Computed values

At the r²SCAN level, a dilute Ga dopant in Ru₂Si in Pnma (remark: it replaces Si; with a chemical potential of -1.32 eV for the replaced atom) shows a heat of solution from its element of -0.16 eV. According to r2SCAN+rVV10, a dilute W dopant in Pt₂Te₃ in R3̄m (remark: it replaces Pt; with a chemical potential of -0.31 eV for the replaced atom) has a heat of solution from its element of 1.66 eV. At the r2SCAN+rVV10 level, a dilute Co solute in PtTe2 in P-3m1 (remark: it replaces Pt; with a chemical potential of -1.28 eV for the replaced atom) shows a heat of solution from its element of -0.66 eV. At the r²SCAN level, a dilute Cu dopant in Cr₃B₄ in Immm (remark: it replaces Cr; with a chemical potential of -0.64 eV for the replaced atom) shows a heat of solution from its element of 0.91 eV. According to r²SCAN, a dilute Ge solute in D019 Co3Pt in P63/mmc (remark: it replaces Co; with a chemical potential of -0.1 eV for the replaced atom) has a heat of solution from its element of 0.06 eV. At the r²SCAN level, a dilute W solute in Ni3Sn4 in C2/m (remark: it replaces Ni; with a chemical potential of -0.42 eV for the replaced atom) shows a heat of solution from its element of 1.96 eV. According to r²SCAN, a dilute Cu dopant in 413 MAX phase Ti₄AlN₃ (remark: it replaces Al; with a chemical potential of -0.69 eV for the replaced atom) has a heat of solution from its element of 0.55 eV. According to r²SCAN, a dilute Ni solute in ZrSi2 in Cmcm (remark: it replaces Si; with a chemical potential of -0.01 eV for the replaced atom) has a heat of solution from its element of 0.05 eV. According to r²SCAN, a dilute Cu dopant in Zn₃Hf₃N in Fd3̄m (remark: it replaces Zn; with a chemical potential of -0.34 eV for the replaced atom) has a heat of solution from its element of -0.21 eV. According to r²SCAN, a dilute Al dopant in MoHfN₂ in Pnma (remark: it replaces Hf; with a chemical potential of -2.92 eV for the replaced atom) has a heat of solution from its element of -0.42 eV. At the r²SCAN level, a dilute Si solute in AuSn2 in Pbca (remark: it replaces Sn; with a chemical potential of 0.0 eV for the replaced atom) shows a heat of solution from its element of 0.61 eV. At the r²SCAN level, a dilute Co dopant in A15 W (remark: it replaces W) shows a heat of solution from its element of 0.71 eV, a change of volume of -5.4 Å³ per solute atom and a solute moment of 1.6 μB. According to r²SCAN, a dilute Sb solute in C54 TiGe2 in Fddd (remark: it replaces Ge; with a chemical potential of 0.0 eV for the replaced atom) has a heat of solution from its element of 0.49 eV. At the r²SCAN level, a dilute Al solute in V8C7 in P4332 (remark: it replaces V; with a chemical potential of -1.21 eV for the replaced atom) shows a heat of solution from its element of 0.68 eV. According to r²SCAN, a dilute Si solute in Al3TiN4 in Pm-3m (remark: it replaces Ti; with a chemical potential of -2.86 eV for the replaced atom) has a heat of solution from its element of -0.47 eV. According to r²SCAN, a dilute Sn dopant in Pt₈Ti in I4/mmm (remark: it replaces Ti; with a chemical potential of -4.39 eV for the replaced atom) has a heat of solution from its element of -1.43 eV. At the r²SCAN level, the dilute O_C defect in Al₂Ta₃C in P4₁32 (remark: with a chemical potential of -1.62 eV for the replaced atom) shows a heat of solution from its element of -3.70 eV. At the r²SCAN level, a dilute Ga solute in Mn6Ge2B in P-62m (remark: it replaces Ge; with a chemical potential of -0.48 eV for the replaced atom) shows a heat of solution from its element of -0.26 eV. At the r²SCAN level, a dilute Al solute in MgPd5P in P4/mmm (remark: it replaces Mg; with a chemical potential of -2.03 eV for the replaced atom) shows a heat of solution from its element of -2.65 eV. According to r²SCAN, a dilute Ir solute in Ti5Al2C3 in R-3m (remark: it replaces Al; with a chemical potential of -0.78 eV for the replaced atom) has a heat of solution from its element of -0.50 eV. At the r²SCAN level, a dilute Mn dopant in Zr₃Se in Pnma (remark: it replaces Se; with a chemical potential of -3.17 eV for the replaced atom) shows a heat of solution from its element of 0.49 eV. According to r²SCAN, a dilute Mn dopant in Ru (remark: it replaces Ru) has a heat of solution from its element of 0.04 eV, a heat of solution at saturation of 0.29 eV, a change of volume of -0.3 Å³ per solute atom and a solute moment of 3.2 μB. At the r²SCAN level, a dilute Y dopant in Cu₃AsS₄ in P4̄3m (remark: it replaces As; with a chemical potential of -0.7 eV for the replaced atom) shows a heat of solution from its element of -5.15 eV. At the r²SCAN level, a dilute Pd dopant in rock-salt TaN (remark: it replaces Ta; with a chemical potential of -0.6 eV for the replaced atom) shows a heat of solution from its element of 0.28 eV.